Calculated properties

HSE06@PBE gives tetragonal SrWO₄ a calculated band gap of 6.21 eV.

r²SCAN gives Hf₂ZrSiO₈ [Cmmm, orthorhombic] an average volume per atom of 11.3 Å³/atom.

PET-OMat-S (machine-learned potential) predicts that TaTiCo₆ [P6̄m2, hexagonal] has an average volume per atom of 11.8 Å³/atom.

LDA predicts that Mn₃O₄ [Fd3̄m, cubic] (remark: doubtful: it includes the strain energy of another functional's geometry) has a formation enthalpy of -1.74 eV/atom. Experiment gives Mn3O4 (spinel) a formation enthalpy of -1388 kJ/mol.

rev-vdW-DF2 predicts that In₄C₂Ge [R3m, rhombohedral] has a length of lattice vector a of 3.578 Å, a c-axis lattice parameter of 39.44 Å, a calculated density of 6.334 g/cm3 and an average nearest-neighbour interatomic distance of 2.438 Å.

GGA-PBE predicts that PdGe [P6₃/mmc, hexagonal] (started as NiAs type) has an average DOS within approximately ±0.2 eV of the Fermi level of 0.406 states/eV per atom, a mean Fermi velocity ⟨v_F⟩ of 8.271 10⁵ m/s and a ΔE relative to Pnma of 96.44 meV/atom.

GGA-PBE predicts that GaInAsSb [P3m1, trigonal] has an average volume per atom of 29.9 Å³/atom.

GGA-PBE gives La₂MnScO₆ [P4/mmm, tetragonal] (at 3 GPa) a magnetic moment per atom of 0.36 Bohr magnetons per atom.